Calculated properties

(100) Nb2Co2In surface (P4/mbm), slab thickness = 14.0 Å / DFT (r2SCAN) / DOS within ~0.2 eV of EF: 0.773 states/eV per atom
Zr2TaSe5Te (Cm), freestanding sheet, layer count 2 / r2SCAN+D3(BJ)-ATM / DOS within ~0.2 eV of EF: 0.357 states/eV per atom
BaIn (Cmcm), (001) surface, 5.5 Å film / DFT (PBEsol) / DOS within ~0.2 eV of EF: 1.029 states/eV per atom
(11-20) Zr2Se surface (P63/mmc), slab thickness = 5.2 Å / hybrid DFT (HSE06) / DOS within ~0.2 eV of EF: 0.847 states/eV per atom
(001) Ag2Te3 surface (Immm), slab thickness = 14.9 Å / MS-B86bl / DOS within ~0.2 eV of EF: 0.304 states/eV per atom
(100) Ba2IrO4 surface (I4/mmm), slab thickness = 8.0 Å / HSE03 / DOS within ~0.2 eV of EF: 0.424 states/eV per atom
(001) MnCu2Zn6 surface (C2/m), slab thickness = 11.3 Å / DFT (r2SCAN) (remark: not the ground state) / DOS within ~0.2 eV of EF: 0.388 states/eV per atom / largest local magnetic moment (spin contribution): 3.829 μ_B
(100) CaCoSb2 surface (P4/nmm), slab thickness = 8.5 Å / DFT (PBEsol) / DOS within ~0.2 eV of EF: 0.459 states/eV per atom / largest local magnetic moment (spin contribution): 0.000 μ_B
(110) Hf2PdAu3 surface (P4mm), slab thickness = 7.4 Å / HISS / DOS within ~0.2 eV of EF: 0.413 states/eV per atom
(11-20) Ta2WN3 surface (P-6m2), slab thickness = 5.8 Å / DFT (r2SCAN) / DOS within ~0.2 eV of EF: 0.534 states/eV per atom
TiBi (P4/nmm), freestanding sheet, 1 monolayer / DFT (r2SCAN) / DOS within ~0.2 eV of EF: 0.695 states/eV per atom
Al2Cu, (010)-cut slab, t_film ≈ 8 Å, surface ∥ parent {110}_cubic, outermost Cu → Ru / DFT (LDA) (remark: doubtful) / DOS within ~0.2 eV of EF: 0.394 states/eV per atom
(010) CoPt3Ni2 surface (Cmmm), slab thickness = 17.0 Å / GAM / DOS within ~0.2 eV of EF: 1.258 states/eV per atom / spin polarization near the Fermi level: -69.34 % / largest local magnetic moment (spin contribution): 2.190 μ_B
(100) SrAuP surface (I41md), slab thickness = 8.5 Å / SG4 / DOS within ~0.2 eV of EF: 0.383 states/eV per atom
Rh5Cu (P4/mmm) / r2SCAN+SOC / DOS within ~0.2 eV of EF: 1.272 states/eV per atom
PtNiCu3 (Imm2) / AM05 / DOS within ~0.2 eV of EF: 0.720 states/eV per atom
ScNi5Al4 (P4/mmm), (110) surface, 8.2 Å film / DFT (r2SCAN) / DOS within ~0.2 eV of EF: 0.510 states/eV per atom
NbNi2Si2 (I4/mmm), (100) surface, 3.6 Å film / hybrid DFT (HSE06) / DOS within ~0.2 eV of EF: 0.601 states/eV per atom
MgNi2H3 (Cmce), (110) surface, 9.9 Å film / EV93 / DOS within ~0.2 eV of EF: 0.270 states/eV per atom
(100) TiFePt2 surface (I4/mmm), slab thickness = 7.7 Å / DFT (PBEsol) (remark: doubtful) / DOS within ~0.2 eV of EF: 0.951 states/eV per atom / spin polarization near the Fermi level: -49.73 % / largest local magnetic moment (spin contribution): 3.029 μ_B
(100) HfCuSi2 surface (P4/nmm), slab thickness = 5.5 Å / DFT (r2SCAN) / DOS within ~0.2 eV of EF: 0.507 states/eV per atom
(001) CaLaSe2 surface (I41/amd), slab thickness = 17.8 Å / r2SCAN+SOC (remark: doubtful: the k-mesh, or the interpolation on it, may be too coarse) / DOS within ~0.2 eV of EF: 0.340 states/eV per atom
SrNiSi2 (R-3m), (10-10) surface, 5.6 Å film / DFT (r2SCAN) (remark: doubtful) / DOS within ~0.2 eV of EF: 0.388 states/eV per atom
TaBSe (R-3m) / HSEsol / DOS within ~0.2 eV of EF: 0.130 states/eV per atom